SiO2 on 4H-SiC(11-20), Si atom (bonded to 3 O at 1.62 to 1.63 Å and 1 Si at 2.35 Å; 1.3 Å from the defect's centre; 5.1 Å into the amorphous SiO2 from the interface) at an O vacancy (charge 0; 4.4 Å into the amorphous SiO2 from the interface) in a stack by HSE06 ΔSCF (remark: atoms' shifts narrowly missed their lab check; one small model of the interface; the frozen core made Si's shifts 12% too large in test molecules) → Si 2p binding energy shift with respect to the same atom without the defect -0.49 eV
SiO2 on Si(001) under 1.5% biaxial compression, Si atom (bonded to 1 O at 1.62 Å and 3 Si at 2.31 to 2.32 Å; bonded to the added O; 8.7 Å into the Si from the other interface) at interstitial O (charge 0; 8.1 Å into the Si from the interface) in a stack by r2SCAN ΔSCF on HSE06 geometries (remark: atoms' shifts narrowly missed their lab check; one small model of the interface; the frozen core made Si's shifts 12% too large in test molecules) → Si 2p binding energy shift with respect to the same atom without the defect 0.57 eV